DFT-LDA run on hexagonal CaFI(11-20) slab (space group P63/mmc), film thickness 8.3 Å (remark: doubtful: it includes the strain energy of another functional's geometry) finished: surface energy γ = 0.23 J/m2
MACE-MPA-0 (machine-learned potential) run on YCu (space group Pm-3m), (110) surface, 12.3 Å film finished: surface energy γ = 0.98 J/m2
PET-MAD-S 1.6 (machine-learned potential) run on orthorhombic CuSn4(110) slab (space group Ccce), film thickness 8.5 Å (remark: doubtful) finished: surface energy γ = 0.51 J/m2
PET-OMat-S (machine-learned potential) run on Ta2NbC3 (space group P-62m), (10-11) surface, 7.5 Å film finished: surface energy γ = 2.23 J/m2
DFT (PBEsol) run on orthorhombic ordered InTe0.5S0.5(100) slab (space group Pmn21), film thickness 6.3 Å finished: surface energy γ = 0.51 J/m2
LAK run on wurtzite AlP (space group P63mc), (10-10) surface, 16.8 Å film (remark: doubtful: it includes the strain energy of another functional's geometry) finished: surface energy γ = 0.97 J/m2
r2SCAN meta-GGA run on face-centered cubic Co(111) slab, film thickness 16.2 Å finished: surface energy γ = 2.41 J/m2; vs observed: Co (Fm-3m): mean surface energy 2.282 J/m² (high temperature, near melting point)
PET-MAD-S 1.6 (machine-learned potential) run on hexagonal WN(11-20) slab (space group P63mc), film thickness 7.2 Å finished: surface energy γ = 1.60 J/m2